Computed values

C on Al's site in wurtzite AlN (P63mc) (charge +1, no free-carrier scattering, 1e20 defects/cm³, averaged over directions) was studied in HSE06 (partly with r2SCAN force constants) + T-matrix and Boltzmann transport (remark: the same calculation in r2SCAN missed its lab check on dopants that give free carriers; the defect's scattering is probably a little low), where its k_L (T = 300 K, boundary scattering length 20 nm) equals 30.4 W/(m K), its k_L (T = 300 K, boundary scattering length 100 nm) equals 71.8 W/(m K) and its k_L (T = 300 K, boundary scattering length 1000 nm) equals 147 W/(m K).
The point defect B_Ga in zinc indium gallium oxide ZnInGaO₄ (R3m, No. 160) (ordered structure, charge state +2, off-center B, free-carrier scattering neglected, defect concentration 1 × 10²⁰ cm⁻³) was studied in PBEsol (partly with r2SCAN force constants) + T-matrix and Boltzmann transport (remark: the same calculation in r2SCAN missed its lab check on dopants that give free carriers; the defect's scattering is probably a little low; the real, disordered material conducts heat much less well), where its 300 K lattice thermal conductivity k_⊥c equals 16.5 W/(m K) and its phonon thermal conductivity parallel to the c-axis at T = 300 K equals 14.1 W/(m K).
The point defect Hᵢ in zinc blende GaAs (net charge +1 per defect, number density 1 x 10^20/cm^3, scattering by free charge carriers excluded) was studied in PBEsol (partly with r2SCAN force constants) + T-matrix and Boltzmann transport (remark: the same calculation in r2SCAN missed its lab check on dopants that give free carriers; the defect's scattering is probably a little low; from a small supercell, whose images affect the defect strongly; rough, as an atom is too loosely held to be harmonic), where its k_L (T = 300 K, boundary scattering length 20 nm) equals 5.11 W/(m K), its k_L (T = 300 K, boundary scattering length 100 nm) equals 9.50 W/(m K) and its k_L (T = 300 K, boundary scattering length 1000 nm) equals 14.8 W/(m K).
3C-GaP was studied in PBEsol (partly with r2SCAN force constants) + Boltzmann transport (3- and 4-phonon and isotope scattering) (remark: only informally compared with measurements), where its k_L (T = 300 K, boundary scattering length 20 nm) equals 8.12 W/(m K), its k_L (T = 300 K, boundary scattering length 100 nm) equals 21.9 W/(m K) and its k_L (T = 300 K, boundary scattering length 1000 nm) equals 56.1 W/(m K).
The point defect Br_N in alpha-GaN (charge state +2, free-carrier scattering neglected, defect concentration 1 × 10²⁰ cm⁻³, directionally averaged) was studied in PBEsol (partly with r2SCAN force constants) + T-matrix and Boltzmann transport (remark: the same calculation in r2SCAN missed its lab check on dopants that give free carriers; the defect's scattering is probably a little low), where its lattice thermal conductivity κ_L at 300 K including only the force-constant perturbation of the defect equals 118 W/(m K).
The point defect H_O in bixbyite In₂O₃ (net charge +1 per defect, number density 1 x 10^20/cm^3, scattering by free charge carriers excluded) was studied in HSE06 (partly with r2SCAN force constants) + T-matrix and Boltzmann transport (remark: the same calculation in r2SCAN missed its lab check on dopants that give free carriers; the defect's scattering is probably a little low; rough, as an atom is too loosely held to be harmonic), where its lattice thermal conductivity κ_L at 300 K including only the force-constant perturbation of the defect equals 9.59 W/(m K).
Within PBEsol (partly with r2SCAN force constants) + T-matrix and Boltzmann transport, the point defect Ca_Si in 3C-SiC (1 × 10^20 defects per cm^3, each with charge +1 and 3 unpaired electrons, no phonon scattering by free carriers) (remark: the same calculation in r2SCAN missed its lab check on dopants that give free carriers; the defect's scattering is probably a little low; leaves out scattering by the defect's spin or reorientation; may not be converged in the phonon mesh; from a small supercell, whose images affect the defect strongly) is found to have a lattice thermal conductivity κ_L at 300 K including only the force-constant perturbation of the defect of 180 W/(m K).
The point defect P_O in α-Ga₂O₃ (charge state -1, free-carrier scattering neglected, defect concentration 1 × 10²⁰ cm⁻³, directionally averaged) was studied in HSE06 (partly with r2SCAN force constants) + T-matrix and Boltzmann transport (remark: the same calculation in r2SCAN missed its lab check on dopants that give free carriers; the defect's scattering is probably a little low), where its lattice thermal conductivity κ_L at 300 K including only the force-constant perturbation of the defect equals 11.4 W/(m K).
Within PBEsol (partly with r2SCAN force constants) + T-matrix and Boltzmann transport, the point defect Sn_Ge in Ge-I (electrically neutral, 1x10^20 defects/cc) (remark: the same calculation in r2SCAN missed its lab check; the host's gap nearly or wholly closes in this functional) is found to have a lattice thermal conductivity κ_L at 300 K in the mass-only approximation for defect scattering of 44.6 W/(m K) and a lattice thermal conductivity κ_L at 300 K including only the force-constant perturbation of the defect of 46.6 W/(m K).
Within r2SCAN + T-matrix and Boltzmann transport, the point defect C_B in cubic BAs (F4̄3m, No. 216) (charge-neutral paramagnetic centers with 1 unpaired electron, N_def = 1×10^20 cm^-3) (remark: this method missed its lab check; leaves out scattering by the defect's spin or reorientation; rough, as its electronic state depends on the k-points; sensitive to a small gap between the defect's levels) is found to have a lattice thermal conductivity κ_L at 300 K in the mass-only approximation for defect scattering of 1450 W/(m K) and a lattice thermal conductivity κ_L at 300 K including only the force-constant perturbation of the defect of 227 W/(m K).
Within HSE06 (partly with r2SCAN force constants) + T-matrix and Boltzmann transport, Y on Si's site in zinc-blende GeSi (F-43m) (ordered model, charge +1, Y relaxed off the site, no free-carrier scattering) (remark: the same calculation in r2SCAN missed its lab check on dopants that give free carriers; rough, as its electronic state depends on the k-points; the real, disordered material conducts heat much less well) is found to have a phonon thermal conductivity at 300 K and a defect density of 1 × 10¹⁷ cm⁻³ of 131 W/(m K), a phonon heat conductivity for 1 × 10¹⁸ defects per cubic centimetre at 300 K of 119 W/(m K), a k_L (300 K, defect conc. 1e19 cm⁻³) of 75.8 W/(m K) and a lattice contribution to the thermal conductivity at 300 K with 1 × 10²⁰ defects per cm³ of 29.7 W/(m K).
Within PBEsol (partly with r2SCAN force constants) + T-matrix and Boltzmann transport, the point defect Liᵢ in beta-Si₃N₄ (P6₃/m, No. 176) (charge state +1, free-carrier scattering neglected, defect concentration 1 × 10²⁰ cm⁻³, directionally averaged) (remark: the same calculation in r2SCAN missed its lab check on dopants that give free carriers; the defect's scattering is probably a little low; this method makes the pure crystal's conductivity far too high; rough, as an atom is too loosely held to be harmonic) is found to have a k_L (T = 300 K, boundary scattering length 20 nm) of 21.8 W/(m K), a k_L (T = 300 K, boundary scattering length 100 nm) of 52.1 W/(m K) and a k_L (T = 300 K, boundary scattering length 1000 nm) of 102 W/(m K).
The point defect Be_Hf in monoclinic HfO₂ (charge state -2, off-site Be (interstitial–vacancy-like), free-carrier scattering neglected, directionally averaged) was studied in r2SCAN + T-matrix and Boltzmann transport (remark: this method missed its lab check on dopants that give free carriers; the defect's scattering is probably a little low; the host's anharmonic force constants fit less well than usual), where its phonon thermal conductivity at 300 K and a defect density of 1 × 10¹⁷ cm⁻³ equals 13.0 W/(m K), its phonon heat conductivity for 1 × 10¹⁸ defects per cubic centimetre at 300 K equals 13.0 W/(m K), its k_L (300 K, defect conc. 1e19 cm⁻³) equals 12.6 W/(m K), its lattice contribution to the thermal conductivity at 300 K with 1 × 10²⁰ defects per cm³ equals 9.86 W/(m K) and its 300 K lattice thermal conductivity at a defect density of 1E21 cm-3 equals 4.69 W/(m K).
Within PBEsol (partly with r2SCAN force constants) + T-matrix and Boltzmann transport, the point defect Te_P in zinc blende InP (net charge +1 per defect, number density 1 x 10^20/cm^3, scattering by free charge carriers excluded) (remark: the same calculation in r2SCAN missed its lab check on dopants that give free carriers) is found to have a lattice thermal conductivity κ_L at 300 K in the mass-only approximation for defect scattering of 27.2 W/(m K).
Within HSE06 (partly with r2SCAN force constants) + T-matrix and Boltzmann transport, the point defect In_C in cubic diamond (C) (net charge -1 per defect, number density 1 x 10^20/cm^3, scattering by free charge carriers excluded) (remark: the same calculation in r2SCAN missed its lab check on dopants that give free carriers; from a small supercell, whose images affect the defect strongly) is found to have a k_L (T = 300 K, boundary scattering length 20 nm) of 63.1 W/(m K), a k_L (T = 300 K, boundary scattering length 100 nm) of 169 W/(m K) and a k_L (T = 300 K, boundary scattering length 1000 nm) of 307 W/(m K).
Within PBEsol (partly with r2SCAN force constants) + T-matrix and Boltzmann transport, the point defect O_P in zinc blende AlP (1E20 defects/cm3 of charge +1, O relaxes away from the ideal site, phonon scattering by carriers not included) (remark: the same calculation in r2SCAN missed its lab check on dopants that give free carriers) is found to have a lattice thermal conductivity κ_L at 300 K in the mass-only approximation for defect scattering of 76.6 W/(m K).